Co on Ti's site in Pb2ZrTiO6 [R3m] was studied in DD-RSH-CAM, where its distance from the Co atom to its nearest neighbour, O (charge -2) equals 2.08 Å and its displacement of the Co atom from the lattice site (charge -2) equals 0.08 Å.
Co at an interstitial site in zeta-diniobium pentoxide was studied in HSE06 hybrid DFT, where its distance from the Co atom to its nearest neighbour, O (charge +7) equals 1.81 Å, its distance from the Co atom to its nearest neighbour, O (charge +4) equals 1.77 Å, its distance from the Co atom to its nearest neighbour, O (charge +3) equals 1.85 Å, its distance from the Co atom to its nearest neighbour, O (charge +2) equals 1.97 Å and its distance from the Co atom to its nearest neighbour, O (charge +1) equals 2.02 Å.